PBEsol on HSE06 geometries gives Zr on Al's site next to a vacancy of N in wurtzite AlN (P63mc) (charge -1, spin 1/2, about Cs symmetry, nucleus: Al with 3 N at 1.91 to 1.95 Å, 2.75 Å from the atom with the most spin) (remark: the isotropic part lacks core polarization) an isotropic component of the aluminum-27 hyperfine interaction of -28.6 MHz and a ²⁷Al dipolar hyperfine coupling b (A∥ = a_iso + 2b) of -2.11 MHz. PBEsol on HSE06 geometries gives Ga on Al's site next to a vacancy of Al in alpha-Al2O3 (R-3c) (charge -2, spin 1/2, about C1 symmetry, nucleus: Al with 6 O at 1.83 to 2.00 Å, 2.0 Å from the atom with the most spin) (remark: the isotropic part lacks core polarization) an isotropic component of the aluminum-27 hyperfine interaction of -10.9 MHz and a ²⁷Al dipolar hyperfine coupling b (A∥ = a_iso + 2b) of 0.50 MHz.